Within r2SCAN+rVV10, Al2MgSiN4 in P21, No. 4 is found to have a crystallographic density Dx of 3.22 g cm⁻³, an energy relative to competing phases of 24 meV atom⁻¹ and an energy of cohesion of 5.69 eV atom⁻¹.
SiAsS in Pnna, No. 52 (start: r²SCAN) was studied in G₀W₀@r2SCAN, where its minimum direct G0W0 band gap (r2SCAN starting point) equals 3.65 eV and its energy difference between the lowest direct and fundamental quasiparticle gaps (G₀W₀, r²SCAN starting point) equals 0.23 eV.
Fe2Gd2I in P63/mmc, No. 194 (face: (0 0 1)) was studied in a learned potential, on slabs that it relaxed and DFT didn't, where its mean surface energy γ of the equilibrium morphology (slabs relaxed by ML force field, not by DFT) equals 0.89 J m⁻², its area fraction of the dominant facet family in the Wulff shape (MLIP-relaxed slabs, no DFT relaxation) equals 50 %, its flatness of the equilibrium crystal shape from slabs relaxed with a machine-learning potential rather than DFT equals 2.24, its elongation of the Wulff construction from slabs optimized with a machine learning interatomic potential but not with DFT equals 1, its ECS sphericity from MLFF-relaxed slabs without DFT relaxation equals 0.83 and its area fraction of {001} facets in the Wulff shape (MLIP-relaxed slabs, no DFT relaxation) equals 50 %.
FeTbSi in P4/nmm, No. 129 was studied in r²SCAN, where its enthalpy of formation equals -0.6 eV atom⁻¹.
NdAlO3 (neodymium aluminate) in Cmcm, No. 63 was studied in HSE (remark: 4f levels left out), where its computed minimum vertical gap between the valence and conduction bands equals 5.83 eV and its bandgap calculated with spin–orbit coupling (SOC) equals 5.83 eV.
Within r2SCAN+rVV10, NaDySe2 in R-3m is found to have an enthalpy of formation of -2.0 eV atom⁻¹.
SrBa2K6Te6 in R-3, No. 148 was studied in r2SCAN+rVV10, where its crystallographic density Dx equals 3.59 g cm⁻³, its energy relative to competing phases equals 61 meV atom⁻¹ and its energy of cohesion equals 3.29 eV atom⁻¹.
Ga2Zn2O5 in R3m, No. 160 was studied in HSE, where its computed minimum vertical gap between the valence and conduction bands equals 2.98 eV.
the Al5Ni2Co2Mn(0001) surface in R-3m, No. 166 was studied in r²SCAN, where its E_vac − EF equals 3.8 eV.
TiTl4S4 in P-1, No. 2 was studied in r2SCAN+rVV10, where its average volume per atom equals 25 A^3/atom.
Within HSE, RhAgS2 in R-3m, No. 166 is found to have an enthalpy of formation of -0.6 eV atom⁻¹.
Li3NbO4 in C2/m was studied in r²SCAN, where its incompressibility equals 96 GPa.